Computed values

We ran hybrid DFT (HSE06) on a Ga atom (bonded to 4 N at 1.90 to 1.98 Å; 1.9 Å from the defect's centre; 1.6 Å into the GaN from the interface at the N face (000-1) of GaN) at an N dangling bond (backed by three Ga) (charge -1; 0.9 Å into the GaN from the interface at the N face (000-1) of GaN) in a stack of HfO2/GaN(0001) (remark: one small model of the interface) and found that its net charge on Ga from ground-state IAO population analysis is 0.77 e.
We ran hybrid DFT (HSE06) on a Ga atom (bonded to 1 H at 1.86 Å and 4 N at 1.97 to 2.02 Å; bonded to the added H; 5.8 Å into the Al0.25Ga0.75N from the interface at the metal face (0001) of Al0.25Ga0.75N) at interstitial H (charge -1; 5.1 Å into the Al0.25Ga0.75N from the interface at the metal face (0001) of Al0.25Ga0.75N) in a stack of Si3N4 on polar-face Al0.25Ga0.75N (remark: one small model of the interface) and found that its net charge on Ga from ground-state IAO population analysis is 0.82 e.